Calculated properties

DFT (r2SCAN) predicts that monoclinic Al2GaCu8 in C2/m has a colour CIELAB (L*) of 81, a colour CIELAB (a*) of 7, a colour CIELAB (b*) of 2 and a colour CIELAB (C*) of 7. DFT (r2SCAN) predicts that tetragonal In2RhMg2 in I4_1/amd has a colour CIELAB (L*) of 81, a colour CIELAB (a*) of 3, a colour CIELAB (b*) of 2 and a colour CIELAB (C*) of 4.